Formula & Case & Functional & Ionization potential (IP) [eV] \\
\hline
MoTe₂ & two-dimensional (2D) nanosheet & revPBE & 4.8 \\